First-principles data

Compound & System & Method & Remark & Minimum incident He ion energy to reach the recoil threshold [eV] & Minimum incident Ne ion energy to reach the recoil threshold [eV] & Minimum incident Ar ion energy to reach the recoil threshold [eV] & Minimum incident Kr ion energy to reach the recoil threshold [eV] & Minimum incident Xe ion energy to reach the recoil threshold [eV] & Electron energy E_e required to produce the threshold recoil in a head-on elastic collision [keV] \\
\hline
initially bare Ru(0001), then modified (added O: 15.9 per nm²) & recoil ejection of O from the surface, kick along the outward normal to the O atom, which has 3 O-Ru bonds to the surface and is outermost, 0.76 nm² cell at 0 K & r2SCAN molecular dynamics & this method missed its lab check on differences between elements' cohesive energies; from the kinematics of one elastic head-on hit from behind, so not a sputtering threshold & 7.44 & 4.83 & 5.83 & 8.85 & 12.3 & 33.6 \\